Calculated properties

When Cu4Ni2Sn3Sb3 in R32 (+3% biaxial strain in the (11-20) plane, other dimensions held) is calculated with r²SCAN+SOC, the density of states within about 0.4 eV of the Fermi energy is 0.414 states/eV per atom.

When ordered ScGa₀.₅Al₁.₅ in Pmm2, no. 25 is calculated with HSE12s, the calculated bandgap energy is 0.00 eV.

When the gold tin bismuth antimonide Au₃SnBiSb in Cmcm, no. 63 is calculated with PBEsol, the shear sound speed (polycrystalline) is 1.251 km s⁻¹ and the elastic-constant Debye temperature TD is 147.2 K.

We ran HSE06 on NbVN2 in Imm2 (+1.2% uniaxial strain along [001]) and found that its calculated bandgap energy is 0.00 eV.

We ran mBJ on ordered In₀.₈Al₀.₂N in Imm2, no. 44 (+1.2% uniaxial strain along [010]) and found that its calculated minimum direct energy gap is 1.048 eV.

We ran r2SCAN on In₅N₄Sb in I4̄, no. 82 and found that its formation energy is 0.06 eV atom⁻¹.

When CSi₂Ti₆ in P4/mmm, no. 123 is calculated with HSE06, the V/N is 14.5 Å³/atom.

When Mn₂FeIn intermetallic in F4̄3m, no. 216 is calculated with r2SCAN (remark: not the ground state), the V/N is 15.7 Å³/atom.

When Li₂STe₃Tl₂ in C2, no. 5 (-1% biaxial strain in the (001) plane) is calculated with PBEsol, the strain-induced change in total energy is 0.741 meV per atom and the average in-plane normal stress (+ tensile, − compressive) is -0.388 GPa.

When the barium strontium oxide Ba₃Sr₄O₇ in Immm, no. 71 (-2.4% uniaxial strain along [001]) is calculated with SevenNet-0 (machine-learned potential), the strain-induced change in total energy is 3.421 meV per atom and the uniaxial tensile stress (negative in compression) is -2.346 GPa.

We ran PBEsol on NbPt₃ intermetallic in Pm3̄m, no. 221 (on the lattice of NbRh3) and found that its density of states within about 0.2 eV of the Fermi energy is 1.206 states/eV per atom and its Fermi velocity averaged over the Fermi surface is 2.830 10⁵ m/s.

When MgCrCl6 in R-3 is calculated with r²SCAN+SOC, the magnetic moment is 0.25 μB/atom.

We ran HSE06+D3(BJ) on C2F6O3 in P-1 (at 1.5 GPa) and found that its calculated minimum direct energy gap is 7.858 eV.

We ran PET-OMAD-S (machine-learned potential) on NiBi₂ intermetallic in C2/m, no. 12 (at 0.5 GPa) (remark: without LO-TO splitting) and found that its top zone-centre optical mode is 208 cm⁻¹.

When TaAsSe in Pbcm is calculated with HISS, the density of states within about 0.4 eV of the Fermi energy is 0.358 states/eV per atom.

We ran LDA on HfPtCuZn in F-43m (on the lattice of TaPtCuZn) and found that its density of states within about 0.2 eV of the Fermi energy is 0.543 states/eV per atom and its Fermi velocity averaged over the Fermi surface is 4.821 10⁵ m/s.